Within SevenNet-l3i5 (machine-learned potential), potassium dithiomolybdate [C2/c] is found to have an atomic volume of 24.9 Å³/atom.

Within DFT-HSE06, Sc4MgZn3Sn4 [Imm2] is found to have an E_form of -0.46 eV atom⁻¹.

Within rVV10, PtZrHfSe6 [P3m1] (+2.25% shear strain between [11-20] and [1-100]) is found to have an average DOS within approximately ±0.2 eV of the Fermi level of 0.099 states/eV per atom, an E(ε) − E(0) of 1.738 meV/atom and a shear stress component of 1.000 GPa.

Within DFT-HSE06, LiNbSe3 [R3c] is found to have a ρ of 5.030 g/cc, an average nearest-neighbor distance of 2.455 Å, a cell parameter a of 6.594 Å, a lattice parameter c of 17.71 Å and an average nearest-neighbor distance around Nb (CN = 6) of 2.594 Å.